Computed values

In4P3Sb (P1), neutral In vacancy (site 1 of 4), 32-atom cell, from the pure elements by r²SCAN+rVV10 (remark: doubtful: it includes the strain energy of another functional's geometry) => formation energy E_f 2.6 eV
tetragonal Ta2W2Ru (#139), neutral missing tungsten atom (v_W), 25-atom supercell, elemental reference states by MS2 (remark: doubtful: it includes the strain energy of another functional's geometry) => formation energy E_f 3.6 eV
Al3N2P (Cm), neutral P vacancy (site 1 of 2), 36-atom cell, from the pure elements by r²SCAN+D4 => formation energy E_f 2.0 eV
trigonal Hf3Rh2PdAl3 (#157), neutral aluminum antisite on the rhodium site (Al_Rh), 27-atom supercell, elemental reference states by PET-OMat-S (machine-learned potential) => formation energy E_f 1.4 eV
hexagonal AgCu6In (#187), neutral carbon at an interstitial site (C_i), 24-atom supercell, elemental reference states by MS-PBEl (remark: doubtful: it includes the strain energy of another functional's geometry) => formation energy E_f 3.3 eV
tetragonal Au2Cu2Sn (#127), neutral missing copper atom (v_Cu), 30-atom supercell, elemental reference states by HSE (remark: doubtful: it includes the strain energy of another functional's geometry) => formation energy E_f 0.2 eV
Ba2LaNbO6 (I4/m), neutral O vacancy (6-fold site), 40-atom cell, from the pure elements by GGA-PBEsol => formation energy E_f 6.3 eV
monoclinic Pb3Cd5S6Te2 (#8), neutral missing lead atom (v_Pb) (next to 1 S and 3 Te), 32-atom supercell, elemental reference states by r²SCAN => formation energy E_f 1.4 eV